PBEsol on HSE06 geometries run on beta-Si3N4 [P63/m], C on Si's site next to Ti on Si's site, charge -1, spin 1/2, about Cs symmetry, nucleus: N with 1 C at 1.34 Å, 1 Si at 1.71 Å and 1 Ti at 1.99 Å, 1.99 Å from the atom with the most spin (remark: the sign means little, as η is near 1) finished: quadrupole coupling eQVzz/h of ¹⁴N = 2.80 MHz
r2SCAN with a full core hole run on amorphous oxide with a metal composition of In:Ga:Zn = 2:3:1, mean spectrum of 8 random O atoms, defect-free, melt-quenched sample 8, broadened by 1 eV, energy scale aligned to the experimental peak of ZnO (remark: such values missed their lab check; a learned potential made the glass) finished: onset of the O K-edge absorption (where the cross-section reaches 0.25 Mb) = 532.38 eV, centroid of the O K-edge absorption (over 528 to 548 eV) = 538.63 eV, peak energy of the O K-edge absorption (the only peak) = 534.6 eV
DD-PBE0 on HSE06 geometries run on alpha-Al2O3 [R-3c], Ge on Al's site next to Zr on Al's site, charge +1, spin 1/2, about C3 symmetry, nucleus: Zr with 6 O at 2.04 to 2.08 Å, part of the defect, 2.74 Å from the atom with the most spin (remark: this charge is never the stable one; the isotropic part lacks core polarization) finished: axial ⁹¹Zr hyperfine coupling b (A∥ = a + 2b) = -1.66 MHz
r²SCAN run on Pt at the bcc Mo Σ19 (116)[1-10] symmetric tilt boundary, solute at the most compressed Mo site of the GB, 1 atom per 0.61 nm² (remark: this method missed its lab check) finished: segregation energy from a substitutional site in bulk Mo (negative if bound) = -1.37 eV
harmonic transition-state theory on rev-vdW-DF2 run on reaction Ru(CH2C(CH)CH2)(CO)3* → Ru(CO)3* + CH2C(CH)CH2* on Ru(0001) precovered with 12.6 O per nm², in-plane cell area 1.59 nm² (remark: this method missed its lab check on clean surfaces' barriers; the barrier may be too high, as the path starts above the reactants' lowest state) finished: log10 of the forward rate constant in s⁻¹ (200 °C) = 0.2, log10 of the forward rate constant in s⁻¹ (300 °C) = 2.4, log10 of the forward rate constant in s⁻¹ (400 °C) = 3.9, log10 of the backward rate constant in s⁻¹ (300 °C, per site at unit coverages) = -4.0
r²SCAN run on HfZrO4 [Cmmm], Pt on Zr's site finished: distance from the Pt atom to its nearest neighbour, O (charge +2) = 1.96 Å, displacement of the Pt atom from the lattice site (charge +2) = 0.00 Å, distance from the Pt atom to its nearest neighbour, O (charge -4) = 1.98 Å, displacement of the Pt atom from the lattice site (charge -4) = 1.31 Å
HSE06 run on zinc-blende GaAs [F-43m], As on Ga's site next to B on Ga's site, charge +1, spin 1/2, about Cs symmetry, nucleus: As with 1 B at 2.13 Å, 2 Ga at 2.51 Å and 1 As at 2.65 Å, with the most spin (remark: the isotropic part lacks core polarization; in a test radical the isotropic part was over 25% off the all-electron value) finished: isotropic ⁷⁵As hyperfine coupling a = 311 MHz, axial ⁷⁵As hyperfine coupling b (A∥ = a + 2b) = 94.6 MHz
PBEsol on HSE06 geometries run on N2OSi2 [Cmc21, No. 36], fluorine-phosphorus pair (F_O–P_Si), charge +1, spin 1/2, about C1 symmetry, nucleus: O with 2 Si at 1.61 to 1.63 Å, 4.11 Å from the atom with the most spin finished: isotropic ¹⁷O hyperfine coupling a = -4.17 MHz, axial ¹⁷O hyperfine coupling b (A∥ = a + 2b) = -1.21 MHz, quadrupole coupling eQVzz/h of ¹⁷O = -5.22 MHz, net spin on the atom (in its Voronoi cell) = 0.008 electrons
r2SCAN+rVV10 run on initially bare amorphous InGaZnO4 surface at an adsorbed HBr coverage of 12.0 nm⁻², surface area of 1.16 nm² per cell (remark: a rebuilt layer, which a real surface needn't reach; one patch of a glass that a learned potential made) finished: mean Bader charge before the modification (lifted surface Zn bonded to 4 Br of the added atoms) = 1.28 e, mean Bader charge after the modification (lifted surface Zn bonded to 4 Br of the added atoms) = 1.02 e
ωB97X-D3(BJ) run on gaseous In(NH2)3 finished: dipole moment = 2.59 D
GGA-PBEsol run on iron cluster (n = 6) on a bare RuO2(110) substrate, most favorable stacked or standing-up configuration (remark: the slab's magnetism may be an artefact) finished: shortest Fe-Fe distance within the cluster = 2.26 Å, shortest distance to a surface O atom = 1.85 Å, net Bader charge on the cluster = 3.10 e, net Hirshfeld spin moment on the cluster = 17.1 μB, adhesion energy against the free cluster frozen in this shape (positive if bound) = 13.51 eV
r²SCAN run on substitutional W on the Al site at the NiAl(110)/Ru(0001) coincidence interface, in place of the most compressed Al, solute density 1 per 0.93 nm², commensurate at 8:15 surface cells, rotated through 30°, Ru lattice strained by -0.2% and -2.2% (remark: not checked against measurements; an idealized interface, with no sites tried inside the Ru) finished: segregation energy from a substitutional site in bulk NiAl (negative if bound) = -0.14 eV
HSE06-D3(BJ) on r2SCAN+rVV10 geometries run on one N2 molecule on free-standing monolayer h-BN with a divacancy (remark: r2SCAN+rVV10 missed its lab check on the few such cases measured; bonds of the sheet break open; one such state, which may not be the lowest) finished: energy relative to the free gas (chemisorbed) = -5.64 eV
r2SCAN with semicore states run on amorphous oxide with a metal composition of In:Ga:Zn = 1:2:1, O atom (bonded to 3 Ga at 1.83 to 2.03 Å), quenched structure 8, no defects (remark: such values missed their lab check; a learned potential made the glass) finished: quadrupole coupling C_Q of ¹⁷O = 5.89 MHz
RPBE-D3//r2SCAN+rVV10 run on Ti(OiPr)4 adsorbed on fluorinated rutile TiO2(110), with 5.2 terminal F and 5.2 bridging F per nm², coverage 0.65 per nm², reacted: split into TiC9H21O3 (on F) and C3H7O (on Ti), 1 Ti-O bond opened (remark: not checked against measurements; depends on the slab's thickness; the surface is metastable, as it has a lower form; other products may be lower) finished: reactive adsorption energy from the gas (negative if exothermic) = -1.57 eV
r²SCAN run on zinc-blende AlAs [F-43m], C on As's site next to Si on Al's site, charge 0, C3v symmetry (remark: further local modes may be missing) finished: bond length C-Si (at the defect, 64-site cell, one k-point) = 1.916 Å, net spin moment = 0 μB
a collision-limit estimate on ωB97M(2)//PBE0-D3(BJ) run on gas-phase reaction ReMe(CO)5 → Re(CO)5 + Me (remark: not checked against measurements) finished: log10 of an upper bound on the high-pressure rate constant in s⁻¹ (200 °C) = -9.6, log10 of an upper bound on the high-pressure rate constant in s⁻¹ (300 °C) = -4.8, log10 of an upper bound on the high-pressure rate constant in s⁻¹ (400 °C) = -1.4
RPBE-D3//r2SCAN+rVV10 run on B2H6 adsorbed on hydroxylated wurtzite ZnO(0001), with 5.6 bridging OH per nm², coverage 0.92 per nm², intact (remark: not checked against measurements; the slab has an unscreened polarization field; at best metastable, as a reacted form is lower in r2SCAN+rVV10) finished: adsorption energy (negative if bound) = -0.46 eV
GGA-PBEsol run on hexagonal close-packed Ti, diffusion of the Pt_Ti-V_Ti complex, path: the lowest for long-range travel within one plane (remark: a rival form or path lies close; this method missed its lab check) finished: migration volume (positive if pressure raises the barrier) = 0.7 Å³, slope of the migration barrier with tensile biaxial strain in the (001) plane = -23 meV/%, slope of the migration barrier with tensile strain under uniaxial stress along [100] (minimum over orientations) = -38 meV/%, slope of the migration barrier with tensile strain under uniaxial stress along [100] (maximum over orientations) = 56 meV/%
LAK on r2SCAN geometries run on amorphous In-Zn oxide (In:Zn = 1:5), Zn atom (bonded to 4 O; 2.35 Å from the defect) at interstitial H (charge +1; as a hydroxyl; nearest metals Zn at 2.4 Å, Zn at 2.4 Å, Zn at 2.5 Å, In at 2.7 Å and Zn at 2.7 Å) (remark: such values missed their lab check; a learned potential made the glass) finished: quadrupole coupling C_Q of ⁶⁷Zn = 13.1 MHz
rev-vdW-DF2 run on O adatom overlayer on Al/Ru-terminated RuAl(110), in-plane cell area 1.01 nm² (remark: not checked against measurements; the surface itself rearranges; at best metastable in rev-vdW-DF2; may be far too high, as forms that rebuild the surface were set aside) finished: mean formation energy per adsorbate (15.8 per nm², against O2(g)) = -2.93 eV
r2SCAN + Kubo-Greenwood on PBEsol geometries run on Al3Sc [Pm-3m], randomly placed interstitial F atoms, 5.8 per 100 lattice sites, atoms at rest, averaged over directions (remark: not checked against measurements; the interstitials may not be on their most stable site) finished: residual resistivity = 68.5 μΩ cm, residual resistivity per defect concentration = 12 μΩ cm per % of sites
GGA-PBEsol run on grain boundary diffusion of Cu along the Σ5 (210)[001] symmetric tilt grain boundary in fcc Rh (remark: the same calculation in r2SCAN missed its lab check) finished: migration barrier of the pair of substitutional Cu and a vacancy on Rh sites (along [001]) = 1.26 eV, migration barrier of the pair of substitutional Cu and a vacancy on Rh sites (along [1-20]) = 1.61 eV, migration barrier of the Cu interstitial or interstitialcy (along [001]) = 1.43 eV, migration barrier of the Cu interstitial or interstitialcy (along [1-20]) = 1.94 eV
r2SCAN+rVV10 run on BCl3 adsorbed on the clean Nb(110) surface, non-dissociative adsorption, θ = 0.81 nm⁻² (remark: at best metastable, as a reacted form is lower in r2SCAN+rVV10) finished: deformation energy of the surface = 0.32 eV, deformation energy of the adsorbate = 2.03 eV, interaction energy of the deformed adsorbate and surface = -4.89 eV, nonlocal dispersion term of the adsorption energy = -0.43 eV, zero-point energy change on adsorption = -0.01 eV, highest harmonic wavenumber of the adsorbate = 564 cm-1